Compound, Space group, Case, Theory, Result
tetragonal LiNi3O4, I41, element: Li, r2SCAN+U, "average lithium binding energy 4.09 eV; average potential vs. Li metal for complete Li removal 4.09 V; volume expansion on Li insertion, relative to the empty host 3.4 %; energy above the convex hull of competing phases for the host emptied of all lithium 114 meV atom⁻¹; maximum strain on full Li extraction 5.9 %"
Li2Ni5MnO8, P4122, element: Li, r2SCAN+U, "average lithium binding energy 3.72 eV; average potential vs. Li metal for complete Li removal 3.72 V; volume expansion on Li insertion, relative to the empty host 1.5 %; energy above the convex hull of competing phases for the host emptied of all lithium 50 meV atom⁻¹; maximum strain on full Li extraction 0.6 %"
Li3Mn8O16, Pm, element: Li, r2SCAN+U, "average lithium binding energy 4.33 eV; average potential vs. Li metal for complete Li removal 4.33 V; volume expansion on Li insertion, relative to the empty host 5.0 %; energy above the convex hull of competing phases for the host emptied of all lithium 131 meV atom⁻¹"